Computed values

Compound, Symmetry, Functional, Remark, Electron effective mass [m_0]
RbY2TlTe4, P-6m2, r²SCAN, -, 0.57
Rb4Li2BiSb, Amm2, r²SCAN, -, 0.17
Ge2MgS2Te, P3m1, HSEsol+SOC, -, 0.27
CaAgGaSe2S, P1, SOGGA11, -, 0.25
ordered BeSe0.75S0.25, I4mm, r²SCAN+D3(BJ), -, 0.44
Na2LaBiTe4, P2/m, GGA-PBEsol, -, 0.23
Na3Ca3AsSb2, P-62m, r²SCAN, doubtful, 0.29
Ba2YAuO6, Fm-3m, optPBE-vdW, doubtful, 0.49
Ca2Al3InO8, Pm, r²SCAN+D4, -, 0.45
Ag2CuPS4, I-4, HSE12, -, 0.25
Pb2CrSbO6, C2/m, GGA-PBEsol, doubtful: the gap is so narrow that the bands may be inverted, 1.79
InAsS3Se, P1, MGGAC, -, 0.81
Mg2Sn2P3As, C2, r²SCAN, -, 0.15
Ga2AlIn2N5, R3m, TM, -, 0.08
Sr2HgO3, R-3m, r²SCAN, doubtful: two programs disagree under PBEsol, 0.71
KHf2N3, P-3m1, mBEEF, -, 0.58
TiSb2O6F2, P-3, r²SCAN+D3(BJ), doubtful, 1.50
CsBrF2, P6_3/mmc, rMGGAC, -, 1.39
Ba2ScAuO4, P4/mmm, DFT-LDA, -, 1.20
MgHgTe2, Pmn21, r²SCAN, -, 0.11
LaCl2I, R-3m, r²SCAN+D3(BJ), -, 8.57
HgAlInSe4, I-4, DFT-LDA, -, 0.10
AgZn2AlSe4, I-42m, GGA-PBEsol, -, 0.10
InSeF, P6_3mc, SCAN, -, 0.06
NaLi2Ac3Sb3H3, R3, AK13, -, 0.34
MgZn3Si2S8, R-3m, GGA-PBEsol, -, 0.18
KLiO2, P63/mmc, GGA-PBEsol, -, 0.54
cesium azide, R-3m, GGA-PBEsol, -, 0.83
Al4GeSiO10, Amm2, r²SCAN, -, 0.60
KTlHfF6, P312, GGA-PBEsol, -, 1.25
LiTiPdAl, F-43m, r²SCAN, -, 2.11
Pb3Bi2S6, R-3m, SCAN+rVV10, -, 0.27